Simulation summary

Crystal & Case & Theory & Remark & ΔE relative to AbA BaB stacking [meV per unit cell] & Vertical separation between the closest atomic planes of neighboring layers [angstrom] & Δφ (electrostatic potential in vacuum, above minus below) [mV] \\
\hline
bilayer of H-WSTe (S-W-Te from the bottom) in AbA AcA stacking & registry given bottom first, anions in caps & DFT-LDA & not checked against measurements; rough, as the gap is nearly or fully closed & 82.58 & 3.805 & 2587.9 \\